| formula | space group | method | modulus of rigidity [GPa] | E-modulus [GPa] | transverse contraction ratio | mass density [g/cc] | bulk modulus [GPa] | universal anisotropy index A^U |
|---|---|---|---|---|---|---|---|---|
| tetragonal Sr6MgAg | I4/mmm, #139 | DFT-r2SCAN | 9.5 | 23.7 | 0.25 | 3.07 | 15.8 | 0.33 |
| monoclinic Mg3IrGa3 | C2/m, #12 | DFT-r2SCAN | 24.0 | 64.1 | 0.34 | 6.07 | 61.0 | 2.6 |